formula	case	functional	remark	lowest thermodynamically stable charge state [e]
LiNbO3-type LiTaO<sub>3</sub>	Co<sub>Li</sub> defect	r2SCAN with HSE06 band edges	a further charge may be stable; this method missed its lab check	0.00